DFT results

intermetallic Sc2HfZr2Co2 (P1, #1)
functional: r2SCAN+rVV10
remark: doubtful: it includes the strain energy of another functional's geometry
energy of mixing from Sc2Zr3Co2 and Sc2Hf3Co2 in the C2/m structure: 1.482 meV/atom